DFT results

zinc-blende silicon carbide, Mo-on-Si substitution, overall spin moment 1 μB when the defect charge is +1, 2 μB when it is 0
functional: DD-r2SCAN
remark: such values missed their lab check
Eem for electron capture at q = +1 (vertical, if radiative): 0.95 eV
E_abs for electron photoemission to the conduction band from q = 0 (vertical): 1.62 eV
vertical emission energy for radiative capture of a hole by the defect in charge state 0: 0.99 eV
vertical optical transition energy for hole ionization at q = +1: 1.65 eV

baddeleyite-type hafnia, Si-on-Hf substitution neighboring a H interstitial, overall spin moment 1 μB when the defect charge is 0, 0 μB when it is -1
functional: HISS
remark: one charge is never the lowest (negative U); the host also self-traps holes; such values missed their lab check
vertical emission energy for radiative capture of a hole by the defect in charge state -1: 0.37 eV
vertical optical transition energy for hole ionization at q = 0: 5.97 eV